Calculated properties

ZnAuCuNi in Pmmm by r²SCAN → ρ_a(300 K) 4.1 μΩ·cm, electrical resistivity along the b axis at 300 K 4.8 μΩ·cm, resistivity ρ_c at T = 300 K 9.7 μΩ·cm
HfZn2Sn in P4/mmm by r²SCAN → ρ_a(300 K) 11 μΩ·cm, resistivity ρ_c at T = 300 K 12 μΩ·cm
InCu₂Lu₂ in P4/mbm by r²SCAN → ρ_a(300 K) 40 μΩ·cm, resistivity ρ_c at T = 300 K 19 μΩ·cm
In₄Sb₃Se in I-42m by PBEsol + SOC → ρ_a(300 K) 46 μΩ·cm, resistivity ρ_c at T = 300 K 76 μΩ·cm
Y₃Si₅ in Fdd2 by r²SCAN → ρ_a(300 K) 93 μΩ·cm, electrical resistivity along the b axis at 300 K 52 μΩ·cm, resistivity ρ_c at T = 300 K 110 μΩ·cm
SnPdTm in P-62m by r²SCAN → ρ_a(300 K) 53 μΩ·cm, resistivity ρ_c at T = 300 K 24 μΩ·cm
Al₂ErGe₂ in P-3m1 by r²SCAN → ρ_a(300 K) 12 μΩ·cm, resistivity ρ_c at T = 300 K 120 μΩ·cm
holmium diboride in P6/mmm by r²SCAN → ρ_a(300 K) 14 μΩ·cm, resistivity ρ_c at T = 300 K 15 μΩ·cm
Sn₄Pt₂Pd in R-3m by PBEsol + SOC → ρ_a(300 K) 9.9 μΩ·cm, resistivity ρ_c at T = 300 K 28 μΩ·cm
OsLaSi₃ in I4mm by r²SCAN → ρ_a(300 K) 38 μΩ·cm, resistivity ρ_c at T = 300 K 23 μΩ·cm
tin triphosphide in R-3m by PBEsol + SOC → ρ_a(300 K) 48 μΩ·cm, resistivity ρ_c at T = 300 K 22 μΩ·cm
AlNi₂Tb₂ in Immm by r²SCAN → ρ_a(300 K) 20 μΩ·cm, electrical resistivity along the b axis at 300 K 53 μΩ·cm, resistivity ρ_c at T = 300 K 33 μΩ·cm
Al₄Au₃AgY₂ in P-4m2 by PBEsol + SOC → ρ_a(300 K) 17 μΩ·cm, resistivity ρ_c at T = 300 K 36 μΩ·cm
InSc₆S₄ in Cmcm by r²SCAN → ρ_a(300 K) 73 μΩ·cm, electrical resistivity along the b axis at 300 K 86 μΩ·cm, resistivity ρ_c at T = 300 K 170 μΩ·cm
PtRhMo₂ in Pmm2 by PBEsol + SOC → ρ_a(300 K) 9.1 μΩ·cm, electrical resistivity along the b axis at 300 K 11 μΩ·cm, resistivity ρ_c at T = 300 K 14 μΩ·cm
layered double perovskite Co₂LaBaO₆ by PBEsol → ρ_a(300 K) 44 μΩ·cm, resistivity ρ_c at T = 300 K 32 μΩ·cm
Pt₅ScSi in P4/mmm by PBEsol + SOC → ρ_a(300 K) 12 μΩ·cm, resistivity ρ_c at T = 300 K 22 μΩ·cm
Sn₂Al₂Ba₃ in Immm by r²SCAN → ρ_a(300 K) 52 μΩ·cm, electrical resistivity along the b axis at 300 K 93 μΩ·cm, resistivity ρ_c at T = 300 K 780 μΩ·cm
GaMgCa in P-62m by r²SCAN → ρ_a(300 K) 39 μΩ·cm, resistivity ρ_c at T = 300 K 17 μΩ·cm
PtYAs in P6₃/mmc by PBEsol + SOC → ρ_a(300 K) 57 μΩ·cm, resistivity ρ_c at T = 300 K 43 μΩ·cm
InPtTm in P-62m by r²SCAN → ρ_a(300 K) 62 μΩ·cm, resistivity ρ_c at T = 300 K 23 μΩ·cm
Sc₄As₃Se in Cmmm by r²SCAN → ρ_a(300 K) 17 μΩ·cm, electrical resistivity along the b axis at 300 K 16 μΩ·cm, resistivity ρ_c at T = 300 K 17 μΩ·cm
1T-cobalt ditelluride by PBEsol + SOC → ρ_a(300 K) 20 μΩ·cm, resistivity ρ_c at T = 300 K 46 μΩ·cm
NiW₂B₂ in Immm by r²SCAN → ρ_a(300 K) 23 μΩ·cm, electrical resistivity along the b axis at 300 K 22 μΩ·cm, resistivity ρ_c at T = 300 K 26 μΩ·cm